Calculated properties

Y3Ga7Al2 [Cmmm] by r2SCAN => E_form -0.52 eV/atom
Mg14ZrNi [P-6m2] by r2SCAN => E_form 0.05 eV/atom